Calculated properties

## Ag14AuAl [Amm2], 197Au Mössbauer spectrum
r2SCAN results
quadrupole splitting (Au): -0.39 mm/s
field gradient Vzz (Au): -3.65 ×10²¹ V/m²
field gradient's asymmetry (Au): 0.03

## yavapaiite-type BaGe(PO4)2 [C2/m], As on Ge's site
r²SCAN with HSE06 band edges results
zero phonon line (electron capture at charge 0): 3.27 eV
relaxation energy (electron capture at charge 0): 1.63 eV
mean phonon energy (electron capture at charge 0): 91 meV
emission peak if radiative (electron capture at charge 0): 1.64 eV
emission width at 300 K (electron capture at charge 0): 0.93 eV

## BaCaIrLa2 [P4/mmm, tetragonal], Mössbauer signal from 193Ir nuclei
r2SCAN results
quadrupole splitting (Ir): -5.76 mm/s
field gradient Vzz (Ir): -37.3 ×10²¹ V/m²
field gradient's asymmetry (Ir): 0.00

## Nb3Be/a-SiO2 interface
r2SCAN results
remark: a learned potential made the glass
unrelaxed work of separation: 2.112 J/m²

## PdGeS3 [C2/m]
r²SCAN + spin-orbit coupling results
remark: The undoped crystal's own electrons and holes change the coefficient by 10 μV/K or more up to 10¹⁸ per cm³ at 900 K, and the second set's often at heavier doping and lower temperature too. Those values hang on the gap, and on giving electrons and holes the same relaxation time. r2SCAN usually makes a gap too narrow. HSE06 gives these bands a gap of 2.22 eV
undoped carriers of each sign (600 K): 3.3e+14 per cm³

## BaMg2Sn2 [P4/nmm]
HSE06 + spin-orbit coupling results
undoped conductivity over relaxation time (c, 300 K): 6.0 ×10¹⁸ per Ω m s
undoped conductivity over relaxation time (c, 600 K): 6.6 ×10¹⁸ per Ω m s
undoped conductivity over relaxation time (c, 900 K): 7.1 ×10¹⁸ per Ω m s

## PbI2 monolayer contacted by TiSe2
r²SCAN+rVV10 with HSE06 band edges results
remark: this method failed a lab check: a barrier's change between two contacts, against spectra
electron barrier: 1.101 eV

## ZrNiIrAl [F-43m], 193Ir Mössbauer spectrum
r2SCAN results
quadrupole splitting (Ir): 0.16 mm/s
field gradient Vzz (Ir): 1.02 ×10²¹ V/m²
field gradient's asymmetry (Ir): 0.00